Crystal & Symmetry & Case & Theory & Result \\
\hline
sulvanite-type Cu3TaS4 & P-43m & (100) surface & DFT-r2SCAN & ionization potential 4.77 eV \\
LaGaAs$_2$ & Cmc2$_1$ & - & r2SCAN, of the electrons alone, at long wavelengths & birefringence magnitude 0.570; optical index n 3.861 \\
CsLiBe$_2$I$_3$BrCl$_2$ & P1 & - & r2SCAN, static, by perturbation theory & static-limit second-order nonlinear coefficient d for identical polarisations at the optimum orientation 2.21 pm/V; static Kurtz–Perry coefficient d$_{KP}$ 1.40 pm/V \\
Cs$_2$Li$_2$TiO$_4$ & P-1 & (100) facet & DFT-r2SCAN & surface energy per unit area 0.38 J m-2 \\
Ag2BiNi2V2O8(AsO4) & I41/acd & - & r2SCAN+U & cell volume per atom 12.2 Å3/atom \\
Se$_5$S & C2 & - & DFT-r2SCAN & magnetic moment 0.00 Bohr magnetons per atom \\
InZr$_2$Te$_4$ & P2/m & - & DFT-r2SCAN & coherence length ξ of the defect-free superconductor 726 nm; clean-limit London penetration depth (r2SCAN) 92 nm; electron–phonon coupling constant times mean square phonon energy in r2SCAN 60 meV²; logarithmic average phonon frequency ω$_{log}$ in r2SCAN 8.2 meV \\
ScTiN$_2$ & I4$_1$/amd & spin-orbit: if heavy & DFT-r2SCAN & r2SCAN resistivity of a square wire of width 8 nm at room temperature, including any spin-orbit correction 29.7 μΩ-cm \\
CuCmO$_2$ & P6$_3$/mmc & temperature: 300, grain: 50 & Boltzmann equation in the hybrid HSE06 & mean ratio of phonon linewidth to phonon frequency at room temperature from the Boltzmann equation with HSE06 force constants 2.95 %; fractional contribution of the wave-like channel to κ$_{ph}$ at room temperature (BTE, HSE06 force constants) 0.94 % \\
LiBe$_2$BO$_4$ & I-42m & - & DFT-HSE06 & computed band-gap energy 8.62 eV \\
Hf$_2$TiWAl$_3$ & P6mm & - & DFT-r2SCAN & bulk modulus K 146 GPa \\
Pa$_3$Tc$_2$CoSn$_3$ & P-62m & - & DFT-r2SCAN & G 49 GPa; Young's modulus 133 GPa \\